Calculated properties

| Crystal | System | Method | Hirshfeld charge on the Rh in the first reactant [e] | C-H distance (reacting bond in the second reactant) [Å] | C-H Mayer bond order (reacting bond in the second reactant) | Hirshfeld charge on the C in the second reactant [e] |
|---|---|---|---|---|---|---|
| gas-phase reaction Rh(hfac)(CO)₂ + CH₄ → RhH(hfac)(CH₃)(CO)₂ | hfac: hexafluoroacetylacetonate | ωB97X-D3(BJ) | 0.25 | 1.10 | 1.00 | -0.17 |